Calculated properties

According to HSE06@PBE, monoclinic Ge1 O7 Si1 Y2 (No. 8) (-1.5% uniaxial strain along [001]) has a calculated band gap of 6.15 eV.

According to DFT-PBE, monoclinic Nb1 Si4 W1 (No. 12) (+2.25% biaxial strain in the (100) plane, other dimensions held) has a calculated band gap of 0.00 eV.

At the HSE06@PBE level, trigonal Al2 Ga1 In1 O6 (No. 164) (+1.6% biaxial strain in the (0001) plane) shows a calculated band gap of 3.86 eV.

According to revPBE, tetragonal Cl2 K1 Na1 (No. 123) has a calculated band gap of 4.76 eV.

According to HSE06@PBE, orthorhombic Mg1 O5 Zr2 (No. 63) (+0.75% biaxial strain in the (001) plane) has a calculated band gap of 6.36 eV.

According to DFT-PBE, monoclinic Al1 In1 N6 Sc4 (No. 12) has a calculated band gap of 0.94 eV.

According to DFT-PBEsol, tetragonal Al2 Mo5 Ru1 (No. 115) (-0.8% biaxial strain in the (110) plane) has a calculated band gap of 0.00 eV.

According to DFT-HSE06, tetragonal titanium dioxide (No. 136) (on the lattice of GeO2) has a calculated band gap of 3.42 eV. In experiments on unstrained TiO2 (rutile, P42/mnm), the band gap is 3.1 eV (nominal reported gap).